Computed values

When the surface reaction NiO(ads) → Ni(ads) + O(ads) on Ni(111) is calculated with optB88-vdW//rev-vdW-DF2 (remark: the same calculation in rev-vdW-DF2 missed its lab check; the saddle has no imaginary mode on a rigid slab), the activation barrier from the adsorbed reactant is 0.09 eV.

We ran RPBE//rev-vdW-DF2 on the reaction Ir(CH2CHCH2)2(CH2CCH2)* → Ir(CH2CHCH2)2* + CH2CCH2* on Ir(211) (remark: the top lies below the separated reactants or products) and found that its activation barrier from the adsorbed reactant is -0.03 eV.

We ran rev-vdW-DF2 on the reaction Co(CO)* → Co* + CO* on Si-terminated CoSi2(111) precovered with 16.1 Si per nm² (A = 1.12 nm²) (remark: this method missed its lab check on clean surfaces' barriers; the saddle has no imaginary mode on a rigid slab; the top lies below the separated reactants or products) and found that its activation barrier from the adsorbed reactant is 1.75 eV, its reverse activation barrier from the separately adsorbed products is -0.02 eV and its energy of the transition state less that on the clean surface, both relative to the gas is 0.76 eV.

We ran rev-vdW-DF2 on the reaction Al(N(CH3)2)(acac)* → Al(N(CH3)2)* + acac* on Al/Ni-terminated NiAl(110) (acac: acetylacetonate) (remark: this method missed its lab check) and found that its activation barrier from the adsorbed reactant is 1.87 eV.

We ran r2SCAN+rVV10//rev-vdW-DF2 on the reaction Ru(acac)* → Ru* + acac* on Ru(0001) (acac: acetylacetonate) (remark: the same calculation in rev-vdW-DF2 missed its lab check) and found that its activation barrier from the adsorbed reactant is 0.49 eV.

We ran r2SCAN+rVV10//rev-vdW-DF2 on the elementary step cyclo[CH(SiI)CHCHCHCH]_ads → Cp_ads + SiI_ads at the nickel/silicon-terminated NiSi(111) surface (remark: the same calculation in rev-vdW-DF2 missed its lab check; the barrier may be too low, as DFT didn't follow the whole path) and found that its activation barrier from the adsorbed reactant is 0.65 eV.

We ran rev-vdW-DF2 on TaNBr3* → TaBr3* + N* on ε-TaN(10-11) (N-terminated) (remark: this method missed its lab check; the saddle has no imaginary mode on a rigid slab; the barrier may be too low, as DFT didn't follow the whole path) and found that its activation barrier from the adsorbed reactant is 1.70 eV.

We ran RPBE//rev-vdW-DF2 on *Mo(NH3)Cl5 → *Mo(HCl)(NH2)Cl4 on β-Mo2N(001) (Mo/N termination) (remark: only an estimate, as no saddle converged; the top lies below the separated reactants or products) and found that its activation barrier from the adsorbed reactant is 1.85 eV.

When CNC(CH2)NC* → CH2CNC* + CN* on Rh(111) is calculated with rev-vdW-DF2 (remark: this method missed its lab check), the activation barrier from the adsorbed reactant is 1.26 eV.

We ran optB88-vdW//rev-vdW-DF2 on SiH3SiH2(a) → SiH3(a) + SiH2(a) at the Si-terminated Mo3Si(110) surface (remark: the same calculation in rev-vdW-DF2 missed its lab check; an adsorbate has partly split) and found that its activation barrier from the adsorbed reactant is 0.39 eV.

We ran rev-vdW-DF2 on the dissociation of adsorbed CHCCHCC into adsorbed CCCHCC and H on the Al/Rh-terminated RhAl(110) surface (remark: this method missed its lab check) and found that its activation barrier from the adsorbed reactant is 1.04 eV.

We ran optB88-vdW//rev-vdW-DF2 on loss of one F atom from adsorbed SiHF2 to the surface, forming SiHF* and F*, on Si-terminated NbSi2(10-12) (remark: the same calculation in rev-vdW-DF2 missed its lab check) and found that its activation barrier from the adsorbed reactant is 0.40 eV.

When SiCl3CH3(a) → CH3(a) + SiCl3(a) at the Si-terminated WSi2(112) surface, tetragonal polymorph is calculated with r2SCAN+rVV10//rev-vdW-DF2 (remark: the same calculation in rev-vdW-DF2 missed its lab check; only an estimate, as no saddle converged), the activation barrier from the adsorbed reactant is 2.18 eV and the energy of the transition state relative to the gas-phase reactant is 1.72 eV.

We ran rev-vdW-DF2 on the reaction SiH2N(CH3)2* → SiHN(CH3)2* + H* on Co/Si-terminated CoSi(100) (remark: this method missed its lab check) and found that its activation barrier from the adsorbed reactant is 0.41 eV.

When the Cl-transfer step from adsorbed Al(CH3)2Cl to the W(110) surface, Al(CH3)2Cl* → Al(CH3)2* + Cl* is calculated with r2SCAN+rVV10//rev-vdW-DF2 (remark: the same calculation in rev-vdW-DF2 missed its lab check; it probably has a faster way to split), the activation barrier from the adsorbed reactant is 0.05 eV and the energy of the transition state relative to the gas-phase reactant is -2.34 eV.

We ran RPBE//rev-vdW-DF2 on MoCl5* dissociation to MoCl4* + Cl* on H/Mo(110) with 5.3 H atoms/nm² (A = 1.12 nm²) (remark: it may split as it lands; further bonds break past the saddle; the top lies below the separated reactants or products) and found that its activation barrier from the adsorbed reactant is -0.02 eV.

We ran optB88-vdW//rev-vdW-DF2 on the reaction SiCH3* → CH3* + Si* on Al-terminated θ-CuAl2(001) (remark: the same calculation in rev-vdW-DF2 missed its lab check) and found that its activation barrier from the adsorbed reactant is 0.90 eV.

When the reaction Sc(Me-amd)Cp2* → Sc(CH3NC(CH3)NCH2)Cp2* + H* on Al/Sc-terminated Al3Sc(111) (Me-amd: N,N'-dimethylacetamidinate) is calculated with RPBE//rev-vdW-DF2 (remark: the reactant is unbound in this method, so this means little), the activation barrier from the adsorbed reactant is 1.27 eV.

We ran r2SCAN+rVV10//rev-vdW-DF2 on the reaction SiF3I* → SiF2I* + F* on Si-terminated MnP-type RhSi(011) (axes b < a < c) (remark: the same calculation in rev-vdW-DF2 missed its lab check; further bonds break past the saddle) and found that its activation barrier from the adsorbed reactant is 0.67 eV and its energy of the transition state relative to the gas-phase reactant is 0.16 eV.

We ran RPBE//rev-vdW-DF2 on SiCl2I2_ad → SiClI2_ad + Cl_ad on δ-Ni2Si (100) (Ni-terminated, axes b < a < c) (remark: the saddle is mainly another motion than the bond's breaking) and found that its activation barrier from the adsorbed reactant is 0.42 eV and its energy of the transition state relative to the gas-phase reactant is -0.09 eV.

We ran optB88-vdW//rev-vdW-DF2 on the CH3NCH* → CH2NCH* + H* step on the Si-terminated IrSi(011) slab (axes b < a < c) (remark: the same calculation in rev-vdW-DF2 missed its lab check) and found that its activation barrier from the adsorbed reactant is 1.31 eV.

When the reaction CH2NH2* → CH2* + NH2* on Si/Ti-terminated C54-TiSi2(131) (axes a < b < c) is calculated with optB88-vdW//rev-vdW-DF2 (remark: the same calculation in rev-vdW-DF2 missed its lab check), the activation barrier from the adsorbed reactant is 0.88 eV.

When hydrogen transfer from CH3CH2CH* to the Sc/Si-terminated ScSi(010) surface (c < a < b axis convention) to give CH3CH2C* and H* is calculated with RPBE//rev-vdW-DF2 (remark: the program warned about an electronic state), the activation barrier from the adsorbed reactant is 0.92 eV.

We ran rev-vdW-DF2 on loss of a C atom from CCCCC* to the Al-terminated Al3Ti(110) surface, leaving CCCC* + C* (remark: this method missed its lab check) and found that its activation barrier from the adsorbed reactant is 1.09 eV.

We ran optB88-vdW//rev-vdW-DF2 on the dissociation of adsorbed MoBr into adsorbed Mo and Br on Si-terminated tetragonal MoSi2(112) (remark: the same calculation in rev-vdW-DF2 missed its lab check) and found that its activation barrier from the adsorbed reactant is 0.92 eV.

We ran RPBE//rev-vdW-DF2 on loss of one H atom from adsorbed CH3CH2CH2 to the surface, forming CH3CH2CH* and H*, on Si-terminated NiSi2(111) and found that its activation barrier from the adsorbed reactant is 2.00 eV.

When the reaction Ti(CH3CH(CH3)O)4(NH3)* → Ti(CH3CH(CH3)O)3(NH3)* + CH3CH(CH3)O* on N/Ti-terminated TiN(100) is calculated with r2SCAN+rVV10//rev-vdW-DF2 (remark: the same calculation in rev-vdW-DF2 missed its lab check), the activation barrier from the adsorbed reactant is 1.22 eV.

We ran RPBE//rev-vdW-DF2 on the reaction cyclo[CH(SiCl2)CHCHCHCH]* → cyclo[CH(SiCl)CHCHCHCH]* + Cl* on Si-terminated PtSi(011) (axes b < a < c) and found that its activation barrier from the adsorbed reactant is 0.27 eV.

When the reaction AlH3(N(CH3)3)* → AlH2(N(CH3)3)* + H* on Al-terminated RuAl(100) precovered with 22.3 Ru per nm² (1.07 nm² cell) is calculated with r2SCAN+rVV10//rev-vdW-DF2 (remark: the same calculation in rev-vdW-DF2 missed its lab check on clean surfaces' barriers; a bond is so stretched that an adsorbate may be little more than its pieces; the program warned about an electronic state; a pose with a barely broken bond is lower; an adsorbed state may be short-lived; it may split as it lands; may include the slab's own magnetism; the layer is metastable), the activation barrier from the adsorbed reactant is 0.45 eV.

When the elementary step CH3OH* → CH3O* + H* on the Ru/Si-terminated (110) surface of RuSi in the CsCl structure type is calculated with r2SCAN+rVV10//rev-vdW-DF2 (remark: the same calculation in rev-vdW-DF2 missed its lab check), the activation barrier from the adsorbed reactant is 0.86 eV and the energy of the transition state relative to the gas-phase reactant is 0.15 eV.

We ran r2SCAN+rVV10//rev-vdW-DF2 on Ti(CH3)Cl(ads) → Ti(CH3)(ads) + Cl(ads) on Al-terminated γ-TiAl(110) (remark: the same calculation in rev-vdW-DF2 missed its lab check; the energy of spin polarization is rev-vdW-DF2's; the slab's lower magnetic state isn't used) and found that its activation barrier from the adsorbed reactant is 1.11 eV.

We ran rev-vdW-DF2 on the reaction CoCp(CO)2* → CoCp(CO)* + CO* on Al/Co-terminated CoAl(110) (remark: this method missed its lab check; the program warned about an electronic state; it probably has a faster way to split) and found that its activation barrier from the adsorbed reactant is 0.03 eV and its energy of the transition state relative to the gas-phase reactant is -2.86 eV.